Q: What does HSE06+D3 give for Hf2SnSe6 (P-3m1) (remark: without LO-TO splitting)?
A: The highest phonon wavenumber at q = 0 (without LO–TO splitting) is 272 cm-1.

Q: What does PET-MAD-S 1.6 (machine-learned potential) give for SrCaNCl (R3m) (remark: without LO-TO splitting)?
A: The highest phonon wavenumber at q = 0 (without LO–TO splitting) is 404 cm-1.

Q: What does PBEsol give for Au2Ge2BiSb (Pm) (uniaxial strain ε = +1% along [001]) (remark: without LO-TO splitting)?
A: The highest phonon wavenumber at q = 0 (without LO–TO splitting) is 158 cm-1.

Q: What does PET-MAD-S 1.6 (machine-learned potential) give for BaAgBiS3 (P2_1/m) (remark: without LO-TO splitting)?
A: The highest phonon wavenumber at q = 0 (without LO–TO splitting) is 256 cm-1.

Task: estimate the r2SCAN result for ZrPdAg2 (I4/mmm) (remark: without LO-TO splitting).
Answer: highest phonon wavenumber at q = 0 (without LO–TO splitting) 193 cm-1

Q: What does PBEsol give for Nb5Ge (Cmmm) (remark: without LO-TO splitting)?
A: The highest phonon wavenumber at q = 0 (without LO–TO splitting) is 251 cm-1.

Task: estimate the r2SCAN result for Ag2VPO6 (C2/m) (at a pressure of 2 GPa) (remark: without LO-TO splitting).
Answer: highest phonon wavenumber at q = 0 (without LO–TO splitting) 1075 cm-1

Q: What does HSE06 give for Ta4W (R-3m) (remark: without LO-TO splitting)?
A: The highest phonon wavenumber at q = 0 (without LO–TO splitting) is 175 cm-1.